formula, space group, case, method, remark, result
NiAl, Pm-3m, "randomly placed Al vacancies, 11.8 per 100 lattice sites, or 24% of the Al sites, atoms at rest, averaged over directions", LDA + Kubo-Greenwood on PBEsol geometries, not checked against measurements; many defects may have changed form on relaxing; not fully relaxed, residual resistivity 49.5 μΩ cm; residual resistivity per defect concentration 4.2 μΩ cm per % of sites
antipolar orthorhombic (Pbca) ZrO2 with Y on 6.25% of the cation sites and compensating vacancies on 1.56% of the O sites, -, "clamped to the polar phase's (111) plane at +3% biaxial strain, in its own lowest orientation, one quasi-random Zr30Y2O63 cell", HSE06 on r²SCAN+rVV10 geometries, not checked against measurements, theoretical band gap (counting any defect levels) 5.23 eV
Si-Si bond-breaking attack of OH⁻(aq) on the Si(OH)F2-SiH3 cluster model of silicon, -, "3 additional explicit water molecules, 1 M etchant, associative pathway, not the lowest path found", ωB97M-V/C-PCM//B3LYP-D4, this method missed its lab check, Gibbs energy barrier at 25 °C (largest rise from the reactants or any minimum reached first) 45.7 kJ/mol
α-quartz silicon dioxide, P3221, "Mg-As pair (Mg_Si–As_Si), charge 0, spin 1/2, about C1 symmetry, nucleus: O with 2 Si at 1.61 to 1.62 Å, 2.62 Å from the atom with the most spin", r²SCAN on HSE06 geometries, "HSE06, which gave the structure, may spread the hole too far", quadrupole coupling eQVzz/h of ¹⁷O -4.98 MHz; net spin on the atom (in its Voronoi cell) 0.019 electrons